Crystal, System, Method, Remark, Result
short-circuited TaN(111)/ZnO(0001)/TaN(111) capacitor with a wurtzite film and Ta-terminated electrodes, "8 cation planes thick, rock-salt TaN strained to fit the film, single domain, planes counted from the interface that the polarization points away from", r²SCAN+rVV10, not checked against measurements; an interface reacted, DOS at the Fermi level in cation layer 7 0.045 per eV per cation; DOS at the Fermi level in cation layer 8 0.16 per eV per cation
a shorted capacitor of polar (Pca21) HfO2 (001) between Mo(110) electrodes, "8 cation planes thick, bcc Mo strained to fit the film, abrupt single-domain model, polarization counted from cubic fluorite, planes counted from the interface that the polarization points away from", r²SCAN+rVV10, not checked against measurements, DOS at the Fermi level in cation layer 7 0.0079 per eV per cation; DOS at the Fermi level in cation layer 8 0.19 per eV per cation
a shorted capacitor of wurtzite Al0.67Sc0.33N (0001) between Pt(111) electrodes, "8 cation planes thick, ordered alloy with zigzag chains of the rarer cation, fcc Pt strained to fit the film, single domain, with 1 N added for each outermost cation at its top interface, polarized away from the top interface, planes counted from the interface that the polarization points away from", r²SCAN+rVV10, not checked against measurements; an interface reacted, DOS at the Fermi level in cation layer 7 0.012 per eV per cation; DOS at the Fermi level in cation layer 8 0.019 per eV per cation
(001)-oriented SrRuO3/P4mm-PbTiO3/SrRuO3 heterostructure with SrO-terminated electrodes under short-circuit boundary conditions, "thickness 17 cation planes, terminated by TiO2, in-plane biaxial strain -3%, SrRuO3 in the cubic perovskite structure strained to match the ferroelectric, abrupt junctions, single-domain state, plane 1 at the interface that P points away from", r²SCAN+rVV10, not checked against measurements, DOS at the Fermi level in cation layer 7 1.4e-07 per eV per cation; DOS at the Fermi level in cation layer 8 1.2e-06 per eV per cation; DOS at the Fermi level in cation layer 9 7.4e-07 per eV per cation; DOS at the Fermi level in cation layer 10 1.6e-05 per eV per cation; DOS at the Fermi level in cation layer 11 1.6e-05 per eV per cation; DOS at the Fermi level in cation layer 12 0.00020 per eV per cation
short-circuited TiN(111)/Al0.67Sc0.33N(0001)/TiN(111) capacitor with a wurtzite film and Ti-terminated electrodes, "8 cation planes thick, ordered alloy with zigzag chains of the rarer cation, rock-salt TiN strained to fit the film, single domain, with 1/3 N added for each outermost cation at its top interface, polarized toward the top interface, planes counted from the interface that the polarization points away from", r²SCAN+rVV10, not checked against measurements; the electrode is strained by up to 5.6%, DOS at the Fermi level in cation layer 7 0.0066 per eV per cation; DOS at the Fermi level in cation layer 8 0.073 per eV per cation
wurtzite ZnO(0001) capacitor with short-circuited Rh(111) electrodes, "single-domain film of 8 cation layers, sharp interfaces, fcc Rh electrodes strained to the film lattice, layer 1 at the interface P points away from", r²SCAN+rVV10, not checked against measurements, DOS at the Fermi level in cation layer 7 0.014 per eV per cation; DOS at the Fermi level in cation layer 8 0.066 per eV per cation
a shorted capacitor of polar (Pca21) ZrO2 (001) between Ag(111) electrodes, "8 cation planes thick, fcc Ag strained to fit the film, abrupt single-domain model, polarization counted from cubic fluorite, planes counted from the interface that the polarization points away from", r²SCAN+rVV10, not checked against measurements; the electrode is strained by up to 5.3%, DOS at the Fermi level in cation layer 7 0.0057 per eV per cation; DOS at the Fermi level in cation layer 8 0.090 per eV per cation
a shorted capacitor of wurtzite GaN (0001) between N-ended TiN(111) electrodes, "8 cation planes thick, rock-salt TiN strained to fit the film, abrupt single-domain model, planes counted from the interface that the polarization points away from", r²SCAN+rVV10, not checked against measurements; the electrode is strained by up to 6.6%; an electrode reconstructed, DOS at the Fermi level in cation layer 7 0.00060 per eV per cation; DOS at the Fermi level in cation layer 8 0.0046 per eV per cation
short-circuited Ag(111)/Pca2_1-HfO2(001)/Ag(111) heterostructure, "8 cation planes thick, fcc Ag strained to fit the film, abrupt single-domain model, polarization counted from cubic fluorite, planes counted from the interface that the polarization points away from", r²SCAN+rVV10, not checked against measurements, DOS at the Fermi level in cation layer 7 0.0030 per eV per cation; DOS at the Fermi level in cation layer 8 0.069 per eV per cation
a shorted capacitor of polar (Pca21) Hf0.5Zr0.5O2 (001) between Ru(0001) electrodes, "8 cation planes thick, ordered alloy, hcp Ru strained to fit the film, abrupt single-domain model, polarization counted from cubic fluorite, polarized from bottom to top, with one O vacancy in the outermost layer at the bottom interface, one per 79 Å², neutral cell, planes counted from the interface that the polarization points away from", r²SCAN+rVV10, not checked against measurements; the electrode is strained by up to 5.9%, DOS at the Fermi level in cation layer 7 0.0063 per eV per cation; DOS at the Fermi level in cation layer 8 0.15 per eV per cation
short-circuited capacitor of tetragonal P4mm KNbO3(001) with TiC(001) electrodes, "17 cation planes thick, ending in NbO2, rock-salt TiC strained to fit the film, abrupt single-domain model, planes counted from the interface that the polarization points away from", r²SCAN+rVV10, not checked against measurements; the electrode is strained by up to 8.1%, DOS at the Fermi level in cation layer 7 0.053 per eV per cation; DOS at the Fermi level in cation layer 8 0.0012 per eV per cation; DOS at the Fermi level in cation layer 9 0.11 per eV per cation; DOS at the Fermi level in cation layer 10 0.0024 per eV per cation; DOS at the Fermi level in cation layer 11 0.22 per eV per cation; DOS at the Fermi level in cation layer 12 0.0044 per eV per cation
polar o-phase (Pca21) ZrO2(001) capacitor with SrO-terminated SrVO3(001) top and bottom electrodes shorted together, "8 cation planes thick, cubic perovskite SrVO3 strained to fit the film, abrupt single-domain model, polarization counted from cubic fluorite, planes counted from the interface that the polarization points away from", r²SCAN+rVV10, not checked against measurements; the electrode is strained by up to 6.3%, DOS at the Fermi level in cation layer 7 0.00027 per eV per cation; DOS at the Fermi level in cation layer 8 0.0080 per eV per cation